Calculated properties

Crystal	Symmetry	Method	Result
V₂Pt₃	I4/mmm, #139	PET-OMat-S (machine-learned potential)	polycrystalline shear modulus in the Voigt-Reuss-Hill approximation 105.3 GPa; isotropic Young's modulus in the Voigt–Reuss–Hill (VRH) scheme 272.7 GPa; elastic stiffness c11 443.7 GPa; elastic stiffness c12 77.99 GPa; elastic stiffness c13 148.6 GPa; elastic stiffness c33 356.8 GPa
delafossite CuInO2	R-3m	PET-OMAD-S (machine-learned potential)	polycrystalline shear modulus in the Voigt-Reuss-Hill approximation 32.43 GPa; isotropic Young's modulus in the Voigt–Reuss–Hill (VRH) scheme 89.93 GPa; highest Γ-point phonon frequency of the simulation cell 651.1 1/cm; ν_H 0.387; polycrystalline longitudinal sound velocity 5.237 km s⁻¹; speed of sound (shear waves, polycrystal) 2.252 km s⁻¹